Computed values

Within CCSD(T)//ωB97X-D3(BJ), gaseous RhClBr2 (name: dibromochlororhodium) (remark: not checked against measurements; a ground state's spin is unsure; spin-contaminated) is found to have a vertical electron affinity (VEA) of 2.93 eV. Within CCSD(T)//ωB97X-D3(BJ), gaseous GaFI2 (name: fluorodiiodogallium) (remark: not checked against measurements; probably a little low, as the bonds to iodine come out too short) is found to have a vertical electron affinity (VEA) of 0.70 eV and an anion VDE of 2.98 eV. Within PBE0-D3(BJ)//ωB97X-D3(BJ), gaseous CoOI2 (name: diiodooxocobalt) (remark: not checked against measurements; a ground state's spin is unsure; an electronic state is unsure; not a one-electron transition, so may not be a spectrum's first strong band; probably a little low, as the bonds to iodine come out too short) is found to have a vertical electron affinity (VEA) of 3.42 eV. Within r²SCAN-D4//ωB97X-D3(BJ), gaseous SnBr3I (name: tribromoiodotin) (remark: not checked against measurements; probably a little low, as the bonds to iodine come out too short) is found to have a vertical electron affinity (VEA) of 1.76 eV and an anion VDE of 3.39 eV. Within CCSD(T)//ωB97X-D3(BJ), gaseous LuI3 (name: lutetium triiodide) (remark: not checked against measurements; probably a little low, as the bonds to iodine come out too short) is found to have a vertical electron affinity (VEA) of 1.49 eV and an anion VDE of 1.75 eV. Within CCSD(T)//ωB97X-D3(BJ), gaseous Ni(PH3) (name: (phosphine)nickel) (remark: not checked against measurements) is found to have a vertical electron affinity (VEA) of -0.03 eV, an adiabatic electron affinity of 0.04 eV and an anion VDE of 1.16 eV. gaseous Ir(CO)(NO) (name: carbonyl(nitrosyl)iridium) was studied in r²SCAN-D4//ωB97X-D3(BJ) (remark: not checked against measurements), where its vertical electron affinity (VEA) equals 1.25 eV and its anion VDE equals 1.81 eV. gaseous Cu(OAc) (name: (acetato)copper) was studied in PBE0-D3(BJ)//ωB97X-D3(BJ) (remark: not checked against measurements), where its vertical electron affinity (VEA) equals 0.89 eV, its AEA with rearrangement upon electron attachment equals 1.18 eV and its vertical photodetachment energy of the anion in its rearranged form equals 1.97 eV.